Calculated properties

formula; system; functional; remark; lowest-energy charge state with the Fermi level at the In0.5Ga0.5As valence band edge [e]; stable charge state for the Fermi level at the In0.5Ga0.5As conduction band minimum [e]
gallium on the arsenic site near the interface of Al2O3 on cation-terminated In0.5Ga0.5As(001); interface 1, upper (001) surface of In0.5Ga0.5As, cation-terminated, adjoining Al2O3: site 2.6 Å within In0.5Ga0.5As, bonded to 2 Ga + 2 In; TASK; "one site in one model; shallow levels aren't counted; includes a wider rearrangement of the stack; its depth differs with its charge"; 2; 0.00